Calculated properties

At the r2SCAN+rVV10 level, the etch step (*Ge)GeF3 + F(g) → *Ge• + GeF4(g) (F• breaking the last Ge-Ge back bond; once the site has reacted with 2 HF) on mono-H-terminated Ge(100)-(2×1) (one H bonded to each dimer atom) (1.28 nm² surface cell) (remark: this method missed its lab check on barriers; a barrierless path may exist; its electronic state is in doubt; semilocal DFT tends to lower or remove radicals' barriers) shows an activation barrier (from the start of the path) of 0.36 eV, a transition-state energy (relative to the separated reactants) of -2.86 eV, a reverse barrier (from the adsorbed products) of 0.10 eV and an overall barrier (largest rise from any state to a later one, desorption included) of 0.65 eV.
According to ωB97M-V//r2SCAN+rVV10 with a CCSD(T) cluster correction, the reaction O-SbCl2* + H → O-SbCl* + HCl (ligand's removal by a hydrogen atom; following O-H* + SbCl3 → O-SbCl2* + HCl; the grafted Sb is bonded to one O of the surface) on silanol-terminated SiO₂(101) in the α-cristobalite structure, α_OH = 4.9 OH/nm² (single silanols only) (1.63 nm² surface cell) (remark: not checked against measurements) has an activation barrier (from the adsorbed state) of 0.27 eV, a transition-state energy (relative to the separated reactants) of 0.28 eV, a reverse barrier (from the adsorbed products) of 1.39 eV and an overall barrier (largest rise from any state to a later one, desorption included) of 0.36 eV.
According to rev-vdW-DF2//r2SCAN+rVV10, the etch step (*C)2(*CF)CF + HF(g) → (*C)2CF2 + *CHF (HF breaking the C-C dimer bond) on diamond(100)-(2×1):F, one F per dimer carbon atom (1.01 nm² surface cell) (remark: r2SCAN+rVV10 missed its lab check on barriers) has an activation barrier (from the adsorbed state) of 6.03 eV, a transition-state energy (relative to the separated reactants) of 5.95 eV, a reverse barrier of 0.34 eV and an overall barrier (largest rise from any state to a later one) of 6.03 eV.
According to HSE06-D3(BJ)//r2SCAN+rVV10, the etch step *Ga + *NH2 + HF(g) + HF(g) → *Ga-F + HF(g) + NH3(g) (HF turning NH2 into NH3, with a second HF as the proton's relay) on GaN(0001) with a mixed termination of 75% Ga–NH₂ and 25% Ga–NH₃ (1.05 nm² surface cell) (remark: not checked against measurements; a barrierless path may exist; a higher saddle may lie on the way; the polar slab has an unscreened field; the saddle covers only a later part of the step) has an activation barrier (from the start of the path) of 1.43 eV and a transition-state energy (relative to the separated reactants) of -0.27 eV.
At the HSE06-D3(BJ)//r2SCAN+rVV10 with a ωB97M-V cluster correction level, the etch step (*N)2(*NH)SiF + HF(g) → (*N)2SiF2···*NH2 (HF adding across the Si-N back bond (to *NH); biaxially strained by -4%) on β-Si3N4(0001) with 6.0 NH2 and 6.0 NH per nm² (1.38 nm² cell) (remark: r2SCAN+rVV10 missed its lab check on barriers; a lower path may exist) shows an activation barrier (from the adsorbed state) of 1.87 eV.
According to rev-vdW-DF2//r2SCAN+rVV10, the reaction SiH3Cl(g) → SiH2Cl* + H* (dissociative adsorption) at facing atoms of two dimer rows (bare Si and bare Si) on bare (001) face of silicon in its (2×1) phase (2.36 nm² supercell) (remark: r2SCAN+rVV10 missed its lab check on barriers) has an activation barrier (from the adsorbed state) of 0.14 eV and an overall barrier (largest rise from any state to a later one) of 0.14 eV.
At the RPBE//r2SCAN+rVV10 level, the etch step *Ga + *OH + HCl(g) → *Ga-Cl + H2O(g) (HCl turning OH into H2O) on GaAs(110) with OH singly bound to each top Ga and H singly bound to each top As (1.35 nm² surface cell) (remark: not checked against measurements; a higher saddle may lie on the way; the saddle covers only a later part of the step; the surface is metastable, as it has a lower form) shows an activation barrier (from the start of the path) of 0.26 eV, a transition-state energy (relative to the separated reactants) of -0.05 eV and an overall barrier (largest rise from any state to a later one, desorption included) of 0.26 eV.
At the HSE06-D3(BJ)//r2SCAN+rVV10 level, the reaction SiH4(g) → SiH3* + H* (dissociative adsorption; SiH3 goes to the N rest atom and H to the In adatom) at an adatom and the nearest rest atom (bare In and bare N) on clean InN(000-1)-2×2 with In adatoms (1.30 nm² cell) (remark: r2SCAN+rVV10 missed its lab check on barriers) shows an activation barrier (from the adsorbed state) of 0.01 eV, a transition-state energy (relative to the separated reactants) of -0.99 eV, a reverse barrier of 2.63 eV and an overall barrier (largest rise from any state to a later one) of 0.01 eV.
At the rev-vdW-DF2//r2SCAN+rVV10 level, the reaction Ti(NMe2)4 → Ti(NMe2)3* + NMe2* (dissociative adsorption) on clean Ta(110) (1.23 nm² surface cell) (remark: r2SCAN+rVV10 missed its lab check on barriers; its electronic state is in doubt) shows an activation barrier (from the adsorbed state) of 0.43 eV, a transition-state energy (relative to the separated reactants) of -2.32 eV, a reverse barrier of 0.08 eV and an overall barrier (largest rise from any state to a later one) of 0.43 eV.
According to HSE06-D3(BJ)//r2SCAN+rVV10, the etch step *Al + *OH + HF(g) + NH3(g) → *Al-F + H2O(g) + NH3(g) (HF turning OH into H2O, with NH3 as the proton's relay) on hydroxylated α-Al₂O₃(11̄02) slab with a terminal OH density of 4.1 nm⁻² and a bridging OH density of 4.1 nm⁻² (1.22 nm² surface cell) (remark: not checked against measurements; a barrierless path may exist; a higher saddle may lie on the way; the saddle covers only a later part of the step) has an activation barrier (from the start of the path) of 0.46 eV and a transition-state energy (relative to the separated reactants) of -2.41 eV.
According to rev-vdW-DF2//r2SCAN+rVV10, the reaction O-In(NMe2)2* + H2O → O-In(NMe2)(OH)* + HNMe2 (co-reactant's ligand exchange; following O-H* + In(NMe2)3 → O-In(NMe2)2* + HNMe2; the grafted In is bonded to one O and one OH of the surface) on hydroxylated rutile SnO₂ (110) surface with terminal and bridging OH densities of 4.7 and 4.7 nm⁻² respectively (1.29 nm² surface cell) (remark: r2SCAN+rVV10 missed its lab check on barriers; sensitive to the slab's thickness; the starting fragment isn't quite the equation's) has an activation barrier (from the adsorbed state) of 0.48 eV, a transition-state energy (relative to the separated reactants) of -0.44 eV, a reverse barrier (from the adsorbed products) of 0.55 eV and an overall barrier (largest rise from any state to a later one, desorption included) of 0.76 eV.
According to r2SCAN+rVV10, the ligand transfer F* + SiCl2(CH3)2 → Cl* + SiFCl(CH3)2, which hands Cl to a top Ga atom (originally bonded to 3 F and 2 O) on (010) surface of fluorinated β-Ga₂O₃, 11.6 F atoms/nm² (1.37 nm² surface cell) (remark: this method missed its lab check on barriers; the surface is metastable, as it has a lower form) has an activation barrier (from the adsorbed state) of 0.17 eV, a transition-state energy (relative to the separated reactants) of -0.80 eV and a reverse barrier (from the adsorbed products) of 0.42 eV.
At the RPBE//r2SCAN+rVV10 level, the ligand transfer F* + AlCl(CH3)2 → CH3* + AlFCl(CH3), which hands CH3 to a top Hf atom (originally bonded to 5 F and 3 O) on fluorinated monoclinic HfO2(-111), with 18.3 F per nm² (1.31 nm² cell) (remark: r2SCAN+rVV10 missed its lab check on barriers; a higher saddle may lie on the way; other bonds change too; the barrier may be largely the molecule's release from another site; the starting site has a lower form; the surface is metastable, as it has a lower form) shows an activation barrier (from the adsorbed state) of 1.18 eV, a transition-state energy (relative to the separated reactants) of 1.19 eV and a reverse barrier (from the adsorbed products) of 0.70 eV.